Calculated properties

Within DFT-PBEsol, tetragonal ErCoC in P4₂/mmc (-0.8% uniaxial deformation along [100]) is found to have a spin polarisation near the Fermi level of -75.36 %, a largest spin moment on one atom of 2.673 μB and a uniaxial stress, positive in tension of -2.809 GPa.

Within DFT-PBEsol, Co5Fe3 in Cmmm is found to have a spin polarisation near the Fermi level of -69.06 %, a magnetocrystalline anisotropy (positive for an easy axis) of 0.004 meV/atom, a magnetocrystalline anisotropy per volume (positive for an easy axis) of 0.064 MJ/m³, an orbital moment of the most magnetic element of 0.050 μB, a shear modulus (Hill average) of 84.05 GPa and a Young's modulus (Hill average) of 224.3 GPa.

Within v2-sregTM, GaCoF6 in R-3 (+1.5% uniaxial strain along [0001]) is found to have a spin polarisation near the Fermi level of -99.99 % and a largest spin moment on one atom of 3.193 μB.

monoclinic Sr₂VNbO₆ in C2/m (ferromagnetically ordered) was studied in vdW-DF (remark: doubtful), where its spin polarisation near the Fermi level equals 82.59 % and its largest spin moment on one atom equals 1.630 μB.

Within SCAN+rVV10, CoNi5Cu4 in P4/mmm (remark: doubtful) is found to have a spin polarisation near the Fermi level of -48.71 %.

Within DFT-PBEsol, rhombohedral Hf₂Mn₃Fe in R3̄m (+1.5% biaxial strain parallel to (101̄0)) is found to have a spin polarisation near the Fermi level of 5.71 %, a largest spin moment on one atom of 1.538 μB, an energy relative to the unstrained cell of 5.666 meV/atom and a mean in-plane stress, positive in tension of 4.297 GPa.

Within DFT-PBEsol, orthorhombic PbCuPt₂O₆ in Cmmm (using the PbPdPt₂O₆ cell parameters) is found to have a spin polarisation near the Fermi level of -29.63 % and a largest spin moment on one atom of 0.250 μB.

Within DFT (r2SCAN), Ni2Cu3 in Immm (-1% biaxial strain in the (100) plane) (remark: doubtful) is found to have a spin polarisation near the Fermi level of -59.24 %, an energy relative to the unstrained cell of 2.381 meV/atom and a mean in-plane stress, positive in tension of -3.234 GPa.

orthorhombic Ni₂Co₃Ru₅ in Amm2 (Amm2-type order, 30% pairs of dissimilar atoms) was studied in DFT-PBEsol, where its spin polarisation near the Fermi level equals -20.36 % and its largest spin moment on one atom equals 1.531 μB.

Within DFT (r2SCAN), cubic MnFe₇ in Fm3̄m is found to have a spin polarisation near the Fermi level of -62.96 % and a largest spin moment on one atom of 3.567 μB.

Within LDA (VWN), orthorhombic MnCr₆Al₆ in Immm (remark: doubtful) is found to have a spin polarisation near the Fermi level of 7.02 %.

full-Heusler ZrCo2Ga in Fm-3m was studied in DFT (LDA) (remark: doubtful: the smearing may have much effect on the result), where its spin polarisation near the Fermi level equals 9.28 % and its largest spin moment on one atom equals 0.194 μB.

orthorhombic Mg₄CuO₅ in Immm was studied in MGGAC, where its spin polarisation near the Fermi level equals -100 % and its largest spin moment on one atom equals 0.669 μB.

Within DFT (r2SCAN), cubic InVF₆ in Fm3̄m is found to have a spin polarisation near the Fermi level of 100 % and a largest spin moment on one atom of 1.887 μB.

Within DFT (r2SCAN), cubic V₃Ni in Pm3̄n (using the V₃Ir cell parameters) (remark: doubtful: the run may have ended in a false, metastable or unconverged electronic or spin state) is found to have a spin polarisation near the Fermi level of 2.36 % and a largest spin moment on one atom of 0.016 μB.

Mn6CN2 in P-31m (at 15 GPa) was studied in DFT (LDA), where its spin polarisation near the Fermi level equals 10.70 %.

Within DFT (r2SCAN), Fe3Al2 in Fdd2 is found to have a spin polarisation near the Fermi level of -52.05 % and a largest spin moment on one atom of 2.503 μB.

Within hybrid DFT (HSE06), tetragonal Ba₂RuPbS₆ in P4/mmm (under 4 GPa pressure) (remark: doubtful) is found to have a spin polarisation near the Fermi level of -48.70 %.

Within DFT (r2SCAN), rhombohedral Y₃TiCo₈ in R3m (under 5 GPa pressure) (remark: doubtful) is found to have a spin polarisation near the Fermi level of -50.16 % and a largest spin moment on one atom of 1.451 μB.

monoclinic VSn₂S₃Te₂Se in Cm (using the TaSn₂S₃Te₂Se cell parameters) was studied in DFT (LDA), where its spin polarisation near the Fermi level equals 51.83 % and its largest spin moment on one atom equals 0.955 μB.

hexagonal FeCo₄Pt in P6/mmm was studied in DFT (r2SCAN), where its spin polarisation near the Fermi level equals -64.15 % and its largest spin moment on one atom equals 3.063 μB.

Within DFT (r2SCAN), tetragonal Mn₃Co₄ in I4mm is found to have a spin polarisation near the Fermi level of -39.22 % and a largest spin moment on one atom of 3.812 μB.

cubic TaNi₇ in Fm3̄m (+1.5% uniaxial deformation along [110]) was studied in DFT-PBEsol (remark: doubtful), where its spin polarisation near the Fermi level equals -20.42 % and its largest spin moment on one atom equals 0.273 μB.

Within DFT-PBEsol, monoclinic Co₂Cu₅Ni₅ in C2/m (-0.75% biaxial strain parallel to (001)) is found to have a spin polarisation near the Fermi level of -52.81 %, a largest spin moment on one atom of 1.725 μB, an energy relative to the unstrained cell of 0.883 meV/atom and a mean in-plane stress, positive in tension of -1.791 GPa.

Within rMGGAC, RbReF6 in R-3m is found to have a spin polarisation near the Fermi level of 100 % and a largest spin moment on one atom of 1.640 μB.

tetragonal Sc₃CoPt₂ in P4/mmm (+1.5% biaxial strain parallel to (001)) was studied in DFT-PBEsol (remark: doubtful), where its spin polarisation near the Fermi level equals -4.84 % and its largest spin moment on one atom equals 0.665 μB.

Within DFT (r2SCAN), tetragonal Co₃Si₂ in P4/mmm (using the Co₃Al₂ cell parameters) (remark: doubtful) is found to have a spin polarisation near the Fermi level of -28.84 %.

Within DFT-PBEsol, tetragonal Fe₃Ni in P4/mmm is found to have a spin polarisation near the Fermi level of -56.00 %, a shear modulus (Hill average) of 67.29 GPa, a Young's modulus (Hill average) of 181.7 GPa, a largest spin moment on one atom of 2.585 μB, an energy relative to the R-3m structure of 13.22 meV/atom and a Poisson's ratio (Hill average) of 0.350.

Within DFT (LDA), tetragonal Ti₂FeIr₂CuGa₂ in P4̄m2 (P4̄m2-type order, 100% pairs of dissimilar atoms) (remark: doubtful) is found to have a spin polarisation near the Fermi level of 10.78 % and a largest spin moment on one atom of 0.249 μB.

V2Pt6B in Fm-3m was studied in DFT (r2SCAN), where its spin polarisation near the Fermi level equals 95.61 % and its largest spin moment on one atom equals 2.259 μB.

Within DFT-PBEsol, CrC in Fm-3m (-1% biaxial strain in the (001) plane) (remark: doubtful) is found to have a spin polarisation near the Fermi level of 33.58 % and a largest spin moment on one atom of 0.600 μB.

Within hybrid DFT (HSE06), Hf2CrMoN2 in Amm2 (remark: doubtful) is found to have a spin polarisation near the Fermi level of 16.90 %.